First-principles data

AlI3(ads) on (Al,Ni)-terminated NiAl(110) with Cl preadsorbed at 7.5 nm⁻², 0.94 nm² cell by RPBE//rev-vdW-DF2 (remark: the same calculation in rev-vdW-DF2 missed its lab check on clean surfaces; it may split as it lands) → adsorption energy (negative if bound) 0.07 eV
zirconium(IV) silicate (No. 141), Br diffusing interstitially, path: the lowest for long-range travel along one line, charge +1 by hybrid DFT (HSE06) (remark: a rival form or path lies close; not checked against measurements) → migration volume (positive if pressure raises the barrier) 3.8 Å³, slope of the migration barrier with tensile biaxial strain in the (001) plane -131 meV/%, slope of the migration barrier with tensile strain under uniaxial stress along [100] (minimum over orientations) -197 meV/%, slope of the migration barrier with tensile strain under uniaxial stress along [100] (maximum over orientations) 73 meV/%
β-gallia (No. 12), complex formed by Ge replacing Ga and N replacing O, charge +1, spin 1/2, on the Ga site with 4 O at a mean 1.84 Å and the O site with 3 Ga at a mean 1.87 Å, about C1 symmetry, nucleus: Ga with 3 O at 1.83 to 1.86 Å and 1 N at 1.91 Å, 1.91 Å from the atom with the most spin by DD-PBE0 on HSE06 geometries → quadrupole coupling eQVzz/h of ⁶⁹Ga 16.9 MHz, net spin on the atom (in its Voronoi cell) -0.003 electrons
3C-carborundum, Fe replacing Si, 3C polytype, charge +1, spin 1/2, about D2d symmetry by DD-PBE0 on HSE06 geometries (remark: the ground state is unsure; may be spin-contaminated) → net spin on all the C atoms -0.40 electrons, net spin on all the Fe atoms 1.34 electrons, net spin on all the Si atoms 0.06 electrons
Mg (P63/mmc), (01-12) surface, 16.9 Å slab, relaxed in the 1×1 cell, cut between atomic planes 0.63 Å apart by DFT (r2SCAN) → work function 3.72 eV [experiment: Mg (hcp, P63/mmc): work function = 3.64 eV (photoelectric)]
F interstitial near the amorphous SiO2/amorphous InGaZnO4 interface, 1.7 Å into the amorphous InGaZnO4 from interface 2, bonded to 1 Ga + 1 Zn at charge +1, bonded to 1 In + 1 Zn at charge -1, Fermi level at the VBM of amorphous InGaZnO4, against F2 molecules by HISS (remark: one site in one model; its depth differs with its charge; not checked against measurements) → formation energy (charge -1) 0.16 eV
gallium zinc oxide (amorphous, 1 Ga per 1 Zn), O atom (neighbours Ga at 1.85 Å (which has 4 O), Ga at 1.96 Å (5 O), Zn at 2.03 Å (4 O)), defect-free, quenched sample 4, 1 eV broadening, energy scale calibrated to ZnO's measured peak by r2SCAN with half a core hole (remark: not checked against measurements; a learned potential made the glass) → peak cross-section of the O K-edge absorption (1st of 2 peaks) 1.30 Mb, peak cross-section of the O K-edge absorption (2nd of 2 peaks) 0.37 Mb
Nb on W's site beside C on S's site in free-standing monolayer 2H-WS2 by rev-vdW-DF2 → most stable charge with Fermi level in mid gap -1 e